DFT results

Task: estimate the DFT-r2SCAN result for rhombohedral Sc4IrPt2Zn (R-3m).
Answer: nearest-neighbour bond length d(Sc–Ir) 2.78 Å, nearest-neighbour bond length d(Sc–Pt) 2.81 Å and nearest-neighbour bond length d(Sc–Zn) 2.85 Å

Q: What does DFT-r2SCAN give for orthorhombic Ga(SH)S (Pna21)?
A: The nearest-neighbour bond length d(H–S) is 1.36 Å and the nearest-neighbour bond length d(Ga–S) is 2.22 Å.

Task: estimate the r2SCAN+rVV10 result for Bi2PdF8 (C2/m).
Answer: nearest-neighbour bond length d(Pd–F) 2.22 Å and nearest-neighbour bond length d(Bi–F) 2.25 Å

Q: What does DFT-r2SCAN give for cubic V2MnIr (F-43m)?
A: The nearest-neighbour bond length d(Mn–Ir) is 2.61 Å and the d_NN(V–V) is 2.61 Å.

Task: estimate the DFT-r2SCAN result for triclinic K2In2B2P4O16(OH)2 (P-1).
Answer: nearest-neighbour bond length d(H–O) 0.97 Å, nearest-neighbour bond length d(B–O) 1.45 Å, nearest-neighbour bond length d(P–O) 1.51 Å, nearest-neighbour bond length d(In–O) 2.12 Å and nearest-neighbour bond length d(K–O) 2.78 Å

Q: What does r2SCAN+rVV10 give for orthorhombic FrLi2At3 (Cmcm)?
A: The nearest-neighbour bond length d(Li–At) is 2.78 Å and the nearest-neighbour bond length d(Fr–At) is 4.10 Å.

Task: estimate the DFT-r2SCAN result for La5Pd2Ge5 (C2/m).
Answer: nearest-neighbour bond length d(Pd–Ge) 2.61 Å, d_NN(Ge–Ge) 2.94 Å, nearest-neighbour bond length d(La–Ge) 3.09 Å and nearest-neighbour bond length d(La–Pd) 3.14 Å

Task: estimate the r2SCAN+rVV10 result for Rb2Ac2NpS6 (C2/m).
Answer: nearest-neighbour bond length d(Np–S) 2.71 Å, nearest-neighbour bond length d(Ac–S) 2.97 Å and nearest-neighbour bond length d(Rb–S) 3.36 Å

Task: estimate the DFT-r2SCAN result for KLiS (P63/mmc).
Answer: nearest-neighbour bond length d(Li–S) 2.42 Å and nearest-neighbour bond length d(K–Li) 3.30 Å

Task: estimate the DFT-r2SCAN result for cubic HfCo2Zn (Fm-3m).
Answer: nearest-neighbour bond length d(Co–Zn) 2.60 Å and nearest-neighbour bond length d(Hf–Co) 2.60 Å

Q: What does DFT-r2SCAN give for DySnGe (Cmcm)?
A: The d_NN(Ge–Ge) is 2.62 Å, the d_NN(Sn–Sn) is 2.93 Å and the nearest-neighbour bond length d(Dy–Ge) is 3.02 Å.

Task: estimate the r2SCAN+rVV10 result for monoclinic Rb3Ce2AcSe6 (C2/m).
Answer: nearest-neighbour bond length d(Ce–Se) 3.01 Å, nearest-neighbour bond length d(Ac–Se) 3.11 Å and nearest-neighbour bond length d(Rb–Se) 3.41 Å

Q: What does r2SCAN+rVV10 give for monoclinic Ta2VTe6 (C2/m)?
A: The nearest-neighbour bond length d(Ta–Te) is 2.66 Å and the nearest-neighbour bond length d(V–Te) is 2.77 Å.

Q: What does DFT-r2SCAN give for SrIr3Ge7 (R-3c)?
A: The nearest-neighbour bond length d(Ir–Ge) is 2.51 Å and the nearest-neighbour bond length d(Sr–Ir) is 3.23 Å.

Q: What does DFT-r2SCAN give for monoclinic TiTa6Mo2 (C2/m)?
A: The nearest-neighbour bond length d(Ta–Mo) is 2.73 Å and the nearest-neighbour bond length d(Ti–Mo) is 2.82 Å.

Q: What does r2SCAN+rVV10 give for monoclinic Tl3Ce2CrSe6 (C2/m)?
A: The nearest-neighbour bond length d(Cr–Se) is 2.62 Å, the nearest-neighbour bond length d(Ce–Se) is 2.94 Å and the nearest-neighbour bond length d(Tl–Se) is 3.24 Å.